Crystal; Symmetry; System; Method; Remark; Density of states within about 0.2 eV of the Fermi level [states/eV per atom]
Sc3Pd2Mg; #123; using the Sc3Pd2Zn cell parameters; HSE06 hybrid DFT; doubtful: the average over energy may be far from the value at the Fermi level itself, and can even change the other way; 0.556
Ga2Al2N3As; P3m1; at 20 GPa; r2SCAN meta-GGA; -; 0.143